bond-order (force field) gives ordered CdSe0.5Te0.5 (R3m, no. 160) a cell volume per atom of 30.7 Å^3/atom. SevenNet-0 (machine-learned potential) gives CuCoTi2 (P4/mmm, no. 123) an elastic stiffness c11 of 124.1 GPa, an elastic stiffness c12 of 132.6 GPa, an elastic stiffness c13 of 115.4 GPa, an elastic stiffness c33 of 136.6 GPa and an elastic stiffness c44 of 39.51 GPa. DFT-PBE gives InNi2As (Pmn2_1, no. 31) a cell volume per atom of 15.5 Å^3/atom. DFT-PBEsol predicts that a 2D sheet of Ge2PBr (biaxial strain ε_∥ = +2%) (remark: without LO-TO splitting) has a maximum zone-center phonon frequency (no LO-TO splitting) of 371 cm^-1.